First-principles data

Within r²SCAN+rVV10, Re_6 on clean NiAl(110) (lowest-energy isomer identified, without surface reaction) (remark: this method missed its lab check; the program warned about an electronic state) is found to have a dissociation energy for loss of one atom as an isolated adatom of 2.69 eV.

Within DFT (PBEsol), Mg_5 on clean GaAs(110) (lowest-energy isomer identified, without surface reaction) (remark: the same calculation in r2SCAN+rVV10 missed its lab check; a larger cell may hold a lower, longer shape; a cluster fell apart in this method; the flat form isn't level) is found to have a dissociation energy for loss of one atom as an isolated adatom of 0.49 eV.

Within r²SCAN+rVV10, a 3-atom Cu cluster on θ-TaN(0001), with a full layer of NH in the places of the next N (lowest form found, unreacted with the surface) (remark: this method missed its lab check; rests on an intact structure that is metastable against reacting with the surface; the program warned about an electronic state; the slab's magnetism may be an artefact; an idealized termination) is found to have a dissociation energy for loss of one atom as an isolated adatom of 1.10 eV.

Within DFT (PBEsol), a 3-atom Cu cluster on Si(111), with one H on each top Si atom (lowest form found, unreacted with the surface) (remark: the same calculation in r2SCAN+rVV10 missed its lab check; an atom lies within the surface; includes the cost of raising sunken adatoms to the surface; includes a change of depth between the clusters; rests on an intact structure that is metastable against reacting with the surface) is found to have a dissociation energy for loss of one atom as an isolated adatom of 0.54 eV.